According to DFT-r2SCAN, a hydroxyl's O at interstitial H (charge -1; with two electrons trapped on metals) in amorphous Ga-Zn-O with Ga:Zn = 2:1 (remark: such values missed their lab check; a learned potential made the glass; some sites may ionize in a larger cell; some sites aren't minima in HSE06; most sites include a lasting rearrangement of the glass) has a size of the quadrupole coupling C_Q of ¹⁷O (mean over 34 sites) of 5.81 MHz, a size of the quadrupole coupling C_Q of ¹⁷O (lowest of 34 sites) of 2.80 MHz, a size of the quadrupole coupling C_Q of ¹⁷O (highest of 34 sites) of 7.59 MHz, a scatter (1σ) of the size of the quadrupole coupling C_Q of ¹⁷O (over 34 sites) of 1.18 MHz, a size of the quadrupole coupling C_Q of ¹⁷O (mean over the 9 sites where it's bonded to 2 Ga) of 6.53 MHz and a size of the quadrupole coupling C_Q of ¹⁷O (mean over the 7 sites where it's bonded to 1 Ga and 1 Zn) of 6.51 MHz.
At the LAK on r2SCAN geometries level, the O atom (of those within 4 Å) whose 1s level changes most at interstitial H (charge -1) in amorphous In-Ga-Zn oxide (In:Ga:Zn = 1:1:2) (remark: such values missed their lab check; a learned potential made the glass; some sites include a lasting rearrangement of the glass; most sites probably have a lower form) shows a size of the quadrupole coupling C_Q of ¹⁷O (mean over the 3 sites where it's bonded to 1 In and 2 Ga) of 4.60 MHz and a size of the quadrupole coupling C_Q of ¹⁷O (mean over the 5 sites where it's bonded to 1 In, 1 Ga and 1 Zn) of 4.48 MHz.
At the HSE06 on r2SCAN geometries level, the O atom (of those within 4 Å) whose 1s level changes most at an O vacancy (charge 0) in amorphous In-Zn oxide (In:Zn = 1:3) (remark: such values missed their lab check; a learned potential made the glass; most sites may ionize in a larger cell; some sites aren't minima in HSE06; some sites include a lasting rearrangement of the glass) shows a size of the quadrupole coupling C_Q of ¹⁷O (mean over 27 sites) of 2.70 MHz, a size of the quadrupole coupling C_Q of ¹⁷O (lowest of 27 sites) of 1.00 MHz, a size of the quadrupole coupling C_Q of ¹⁷O (highest of 27 sites) of 4.41 MHz, a scatter (1σ) of the size of the quadrupole coupling C_Q of ¹⁷O (over 27 sites) of 0.82 MHz, a size of the quadrupole coupling C_Q of ¹⁷O (mean over the 3 sites where it's bonded to 2 In and 2 Zn) of 3.37 MHz and a size of the quadrupole coupling C_Q of ¹⁷O (mean over the 4 sites where it's bonded to 3 In and 1 Zn) of 2.94 MHz.
At the LAK on r2SCAN geometries level, the O atom (of those within 4 Å) whose 1s level changes most at an O vacancy (charge 0) in amorphous Ga-Zn-O with Ga:Zn = 1:2 (remark: such values missed their lab check; a learned potential made the glass; some sites include a lasting rearrangement of the glass) shows a size of the quadrupole coupling C_Q of ¹⁷O (mean over the 5 sites where it's bonded to 1 Ga and 3 Zn) of 3.20 MHz and a size of the quadrupole coupling C_Q of ¹⁷O (mean over the 8 sites where it's bonded to 4 Zn) of 2.28 MHz.
According to LAK on r2SCAN geometries, a hydroxyl's O at interstitial H (charge -1; with two electrons trapped on metals) in amorphous In-Ga oxide (In:Ga = 1:5) (remark: such values missed their lab check; a learned potential made the glass; some sites may ionize in a larger cell; some sites aren't minima in HSE06; most sites include a lasting rearrangement of the glass; most sites are probably less stable than at charge +1) has a size of the quadrupole coupling C_Q of ¹⁷O (mean over the 12 sites where it's bonded to 1 In and 1 Ga) of 6.29 MHz and a size of the quadrupole coupling C_Q of ¹⁷O (mean over the 3 sites where it's bonded to 1 In and 2 Ga) of 6.66 MHz.
According to LAK on r2SCAN geometries, the O atom (of those within 4 Å) whose 1s level changes most at an O vacancy (charge 0) in amorphous Ga-Zn oxide (Ga:Zn = 1:1) (remark: such values missed their lab check; a learned potential made the glass; some sites include a lasting rearrangement of the glass) has a size of the quadrupole coupling C_Q of ¹⁷O (mean over the 4 sites where it's bonded to 3 Ga) of 5.18 MHz, a size of the quadrupole coupling C_Q of ¹⁷O (mean over the 6 sites where it's bonded to 1 Ga and 2 Zn) of 4.72 MHz and a size of the quadrupole coupling C_Q of ¹⁷O (mean over the 5 sites where it's bonded to 1 Ga and 3 Zn) of 2.78 MHz.